| crystal | symmetry | case | theory | remark | result |
|---|---|---|---|---|---|
| ordered GeSe0.25S0.75 | P-1, No. 2 | carbon incorporated on the germanium sublattice, an ordered alloy, on the 2i site with 2 S + 1 Se neighbours at a mean 2.47 Å | hybrid DFT (HSE06) | - | highest stable charge 2 e; lowest stable charge -2 e |
| GaAlSb2 | P-4m2 | interstitial Ti, an ordered alloy | DD-RSH-CAM | a lower state may be missing; a further charge may be stable; this method missed its lab check | highest stable charge 2 e; lowest stable charge 0.00 e |
| 3R-moly disulfide | - | cerium incorporated on the molybdenum sublattice | DD-RSH-CAM | a lower state may be missing; a further charge may be stable; not checked against measurements | highest stable charge 0.00 e |
| ordered In0.25Al0.75As | P-43m, No. 215 | hafnium incorporated on the indium sublattice, an ordered alloy | hybrid DFT (HSE06) | a further charge may be stable; this method missed its lab check | highest stable charge 1 e; lowest stable charge 0.00 e |
| ordered Mg0.5Zn0.5Se | P-4m2, No. 115 | palladium at an interstitial site, an ordered alloy | DD-RSH-CAM | a lower state may be missing; a further charge may be stable; this method missed its lab check | highest stable charge 2 e; lowest stable charge 0.00 e |
| zinc-blende CdTe | F-43m | Bi on Te's site | r²SCAN+rVV10 with HSE06 band edges | this method missed its lab check | highest stable charge 1 e; lowest stable charge -1 e |
| ZrSiO4 | I41/amd | Ta on Zr's site | r²SCAN with HSE06 band edges | this method missed its lab check | highest stable charge 1 e; lowest stable charge 0.00 e |
| tausonite (strontium titanium trioxide) | - | zinc incorporated on the titanium sublattice | hybrid DFT (HSE06) | a charge may not be stable; a further charge may be stable | highest stable charge 0.00 e |